DFT results

- beta-NbPd3(011) slab: r2SCAN E_surf 1.95 J/m^2
- Zn2Sn3Ta2O13(20-1) slab (space group P-1, triclinic): r2SCAN E_surf 1.34 J/m^2
- Ca5Si3 (space group I4/mcm), (103) surface: r2SCAN E_surf 0.92 J/m^2
- Ta3Be2Si(230) slab (space group Pnma, orthorhombic): r2SCAN E_surf 2.89 J/m^2
- GaTeI(111) slab (space group P21/c, monoclinic): r2SCAN+D4 E_surf 0.22 J/m^2
- Li4MgGa2SnO8 (space group P43212), (100) surface: r2SCAN E_surf 0.90 J/m^2
- Tb2MoSi2(001) slab (space group C2/m, monoclinic): r2SCAN E_surf 1.34 J/m^2
- MgTi4C2N3(02-27) slab (space group P3m1, trigonal): r2SCAN E_surf 1.55 J/m^2
- Cd21PtSe22(110) slab (space group P-1, triclinic): r2SCAN (remark: perhaps lowered by a distortion) E_surf 0.46 J/m^2
- CaRh3Te6 (space group P-31m), (2-1-12) surface: r2SCAN E_surf 0.47 J/m^2
- La4O4TeS(01-13) slab (space group P-3m1, trigonal): r2SCAN E_surf 0.69 J/m^2
- Cd2SiAs2Br2(001) slab (space group P-4m2, tetragonal): r2SCAN+rVV10 E_surf 0.11 J/m^2
- Pd7B4(20-1) slab (space group C2/c, monoclinic): r2SCAN E_surf 1.51 J/m^2
- HgGeSe (space group P21/m), (001) surface: r2SCAN+rVV10 E_surf 0.33 J/m^2
- LiReO2F4(110) slab (space group P-421m, tetragonal): r2SCAN+rVV10 E_surf 0.24 J/m^2
- perovskite SrIrO3(210) slab (space group Pnma, orthorhombic): r2SCAN E_surf 1.19 J/m^2
- LaNi5(20-21) slab (space group P6/mmm, hexagonal): LDA E_surf 2.14 J/m^2
- W2N(10-10) slab (space group P63/mmc, hexagonal): r2SCAN E_surf 3.04 J/m^2
- CaBAsO5(11-20) slab (space group P31, trigonal): r2SCAN E_surf 0.69 J/m^2
- Ti2AuO(20-21) slab (space group P63/mmc, hexagonal): r2SCAN E_surf 1.38 J/m^2
- Pr10Ge6O27(10-1) slab (space group P1, triclinic): r2SCAN E_surf 1.25 J/m^2
- Ta4CN3(10-12) slab (space group P63/mmc, hexagonal): r2SCAN E_surf 2.89 J/m^2
- In18WN20(100) slab (space group Pmn21, orthorhombic): r2SCAN E_surf 1.45 J/m^2
- TlRh2O4(110) slab (space group Fd-3m, cubic): r2SCAN E_surf 0.95 J/m^2
- TiSi2O6(112) slab (space group C2/c, monoclinic): r2SCAN E_surf 1.25 J/m^2
- MgRh2IrSnGe(103) slab (space group Pnma, orthorhombic): r2SCAN E_surf 1.47 J/m^2
- TiRhSi(112) slab (space group Pnma, orthorhombic): r2SCAN E_surf 2.12 J/m^2
- Ta36TlSi17C18(10-10) slab (space group P-6m2, hexagonal): r2SCAN E_surf 1.95 J/m^2
- V2O5(20-1) slab (space group C2/m, monoclinic): r2SCAN+U+rVV10 E_surf 0.50 J/m^2
- Lu2ZnSe4(100) slab (space group Fd-3m, cubic): r2SCAN E_surf 0.59 J/m^2
- KMoReO7(010) slab (space group Cmc21, orthorhombic): r2SCAN+U+rVV10 E_surf 0.27 J/m^2
- Zr4CuAl7(101) slab (space group P2/m, monoclinic): r2SCAN E_surf 1.89 J/m^2